## O vacancy near the interface of SiO2 on the (0001) and (000-1) faces of 4H-SiC, 5.2 Å into the amorphous SiO2 from interface 1, the Si face, (0001), of 4H-SiC against SiO2, total charge 0, reaction: Si-Si + a free H atom → Si• + H-Si, or a bridge of H
r²SCAN+rVV10 results
remark: one path at one site in one model; not checked against measurements
final-state energy referenced to the neutral site and a free hydrogen atom: -2.05 eV